We ran r2SCAN on Tb3InS6 [Pnnm] (remark: 4f levels left out) and found that its energy above hull is 0.0 meV/atom and its density is 6.05 g/cm³. When Ag$_3$IF$_3$ [C2/m, #12] is calculated with r2SCAN, the nearest neighbours (Ag–F) is 2.29 Å and the nearest neighbours (Ag–I) is 2.84 Å.